compound & space group & experiment & functional & incompressibility [GPa] \\
\hline
CoGeNiSi & P2_1 & - & SevenNet-l3i5 (machine-learned potential) & 193 \\
IrPtGe2 & Pmn21 & - & SevenNet-0 (machine-learned potential) & 140 \\
ordered ZnSe0.5S0.5 & P-4m2 & - & Stillinger-Weber (force field) & 84 \\
MgO & F-43m & MgO (magnesiowustite): bulk modulus = 160 GPa (isothermal) & PBEsol+D3(BJ) & 124 \\
Al4NbSb4Sc2V & C222 & - & PET-OMat-S (machine-learned potential) & 83 \\
La2YH6F3 & R-3m & - & SevenNet-l3i5 (machine-learned potential) & 91 \\
Sc2In3AlN6 & C2/m & - & PET-OMAD-S (machine-learned potential) & 190 \\
Al2As2GaP & P1 & - & PET-MAD-S 1.6 (machine-learned potential) & 70 \\
CTa2 & P-31m & - & PET-MAD-S 1.6 (machine-learned potential) & 262 \\
NbO4Y & P2_1 & - & DFT-PBE & 134 \\
Al3As2Bi & I-4m2 & - & PET-OMat-S (machine-learned potential) & 54 \\
luzonite Al0.25Ga0.75As & - & - & GFN1-xTB (tight binding) & 48 \\
HfN2Nb & P-6m2 & - & DFT-PBE & 286 \\
AlGaS3 & R3c & - & PET-OMat-S (machine-learned potential) & 89 \\
Bi4ClO4P & C2/m & - & DFT-PBEsol & 62 \\
AlAs3Ga4InP3 & P1 & - & GFN1-xTB (tight binding) & 66 \\